{"compound": "tetragonal La2TiRh4Si3", "space_group": "P-4m2, No. 115", "method": "DFT-r2SCAN", "elastic constant (C11) [GPa]": 217, "elastic constant (C12) [GPa]": 116, "elastic constant (C13) [GPa]": 116, "elastic constant (C33) [GPa]": 191, "elastic constant (C44) [GPa]": 54.1, "elastic constant (C66) [GPa]": 70.0}
{"compound": "C22H16F6N4O8S2U", "space_group": "P-1", "method": "r2SCAN+rVV10", "nearest neighbours (H–C) [Å]": 1.08, "nearest neighbours (C–F) [Å]": 1.34, "nearest neighbours (N–C) [Å]": 1.34, "nearest neighbours (O–S) [Å]": 1.44, "nearest neighbours (U–O) [Å]": 1.77}
{"compound": "cubic YScPtAu", "space_group": "F-43m, No. 216", "method": "DFT-r2SCAN", "energy of formation [eV/atom]": -1.05}
{"compound": "tetragonal La6SnBi", "space_group": "P4/mmm, No. 123", "method": "DFT-r2SCAN", "electrons per atom (filled shells, La 5d)": 2.3, "band centre from the Fermi level (filled shells, La 5d) [eV]": -1.21, "electrons per atom (filled shells, La 4f)": 0.1, "band centre from the Fermi level (filled shells, La 4f) [eV]": -0.88, "electrons per atom (filled shells, Sn 5s)": 1.3, "band centre from the Fermi level (filled shells, Sn 5s) [eV]": -7.09}